First-principles data

r2SCAN+U run on MgVO3 [Cmcm] finished: mass density = 2.95 g/cm3, energy relative to competing phases = -1 meV/atom
DFT-r2SCAN run on niobium platinum boride Nb3Pt2B7 [P-3m1] finished: mass density = 10.19 g/cm3, energy relative to competing phases = 149 meV/atom, cohesion energy = 6.68 eV/atom, N(E_F) = 0.42 per eV per atom
r2SCAN+rVV10 run on Ca3CdZnAs2Se2 [R3m] finished: mass density = 4.68 g/cm3, energy relative to competing phases = 23 meV/atom, cohesion energy = 3.80 eV/atom
DFT-r2SCAN run on zinc beryllium sulfide ZnBeS2 [Pmc2_1] finished: mass density = 3.39 g/cm3, energy relative to competing phases = 45 meV/atom, cohesion energy = 3.85 eV/atom
DFT-r2SCAN run on calcium hafnium zirconium nitride Ca3Hf5Zr2N10 [R-3m] finished: mass density = 8.88 g/cm3, energy relative to competing phases = -12 meV/atom, cohesion energy = 6.76 eV/atom, N(E_F) = 0.08 per eV per atom
DFT-r2SCAN run on sodium tin boride NaSnB3 [R-3m] finished: mass density = 3.78 g/cm3, energy relative to competing phases = 163 meV/atom, cohesion energy = 4.54 eV/atom
DFT-r2SCAN run on ZnGa3Ge2As3Te [P-3m1] finished: mass density = 5.36 g/cm3, energy relative to competing phases = 93 meV/atom, cohesion energy = 3.16 eV/atom, N(E_F) = 0.24 per eV per atom
r2SCAN+U run on BaFe(SO4)2 [P-1] finished: mass density = 3.90 g/cm3, energy relative to competing phases = 17 meV/atom
r2SCAN+rVV10 run on ZnBe2Te3 [Cc] finished: mass density = 5.34 g/cm3, energy relative to competing phases = 9 meV/atom, cohesion energy = 3.30 eV/atom
DFT-r2SCAN run on scandium magnesium silicide Sc3Mg12Si [P2_1/m] finished: mass density = 2.10 g/cm3, energy relative to competing phases = 53 meV/atom, cohesion energy = 2.42 eV/atom, N(E_F) = 0.48 per eV per atom
DFT-r2SCAN run on LiCu4Mg5(SO4)5F5 [P-1] finished: mass density = 3.44 g/cm3, energy relative to competing phases = 70 meV/atom, cohesion energy = 4.54 eV/atom
DFT-r2SCAN run on K2SiO3 [Cmcm], no spin finished: mass density = 2.59 g/cm3, cohesion energy = 4.99 eV/atom [lab value: K2SiO3 (phase not stated): density 2.27 g/cm³]
r2SCAN+rVV10 run on barium arsenide Ba3As14 [R-3m] finished: mass density = 3.68 g/cm3, cohesion energy = 3.23 eV/atom
DFT-r2SCAN run on intermetallic Li7BaCo10Al12 [Amm2] finished: mass density = 4.00 g/cm3, cohesion energy = 3.80 eV/atom, N(E_F) = 0.349 per eV per atom
DFT-r2SCAN run on scandium vanadium boride ScV17B36 [P6/mmm] finished: mass density = 5.09 g/cm3, cohesion energy = 6.43 eV/atom, N(E_F) = 0.369 per eV per atom
DFT-r2SCAN run on monoclinic CaC2-III finished: mass density = 2.20 g/cm3, energy relative to competing phases = 90 meV/atom, cohesion energy = 5.91 eV/atom [lab value: density 2.17 g/cm³ (III, X-ray density)]
r2SCAN+rVV10 run on barium silver carbide Ba5Ag6C32 [P-31m] finished: mass density = 4.61 g/cm3, energy relative to competing phases = 40 meV/atom, cohesion energy = 6.53 eV/atom, N(E_F) = 0.24 per eV per atom
DFT-r2SCAN run on cesium iridium oxide CsIr2O6 [Fd-3m] finished: mass density = 7.85 g/cm3, energy relative to competing phases = -51 meV/atom, cohesion energy = 4.59 eV/atom, N(E_F) = 0.61 per eV per atom
r2SCAN+U+rVV10 run on PbTi3(P2O7)4 [R3] finished: mass density = 3.38 g/cm3, energy relative to competing phases = 36 meV/atom
DFT-r2SCAN run on molybdenum osmium boride MoOsB2 [Pmc2_1] finished: mass density = 12.67 g/cm3, energy relative to competing phases = 223 meV/atom, cohesion energy = 6.70 eV/atom, N(E_F) = 0.48 per eV per atom
r2SCAN+rVV10 run on Sn3O2F2 [Cmc21] finished: mass density = 5.86 g/cm3, energy relative to competing phases = 36 meV/atom, cohesion energy = 4.40 eV/atom
OFR2 run on Hf3TaSi6As2 [P-1] finished: mass density = 8.73 g/cm3, N(E_F) = 0.20 per eV per atom
optB86b-vdW run on HfTe3 [P21/m] finished: mass density = 8.10 g/cm3, energy relative to competing phases = -8 meV/atom, N(E_F) = 0.34 per eV per atom
DFT-PBEsol run on intermetallic WMo2 [I4/mmm] finished: mass density = 13.46 g/cm3, energy relative to competing phases = 1 meV/atom, N(E_F) = 0.55 per eV per atom